We ran HSE06 on Zn$_4$Ga$_3$Al$_5$O$_{16}$ (zinc gallium aluminum oxide) (P1) and found that its E$_{form}$ is -2.41 eV atom⁻¹. We ran r2SCAN on Hf$_3$AlBiN$_2$ (hafnium aluminum bismuth nitride) (Pmma) and found that its E$_{form}$ is -1.04 eV atom⁻¹.